wurtzite GaN (space group P63mc), Be on Ga's site next to Ge on Ga's site, charge 0, atom: N with 1 Ge at 1.86 Å, 1 Be at 1.93 Å and 2 Ga at 1.97 Å, 1.9 Å from the defect by r²SCAN → QTAIM atomic charge of N in the ground state -1.69 e, shift in the QTAIM atomic charge of N from its value in the defect-free crystal -0.08 e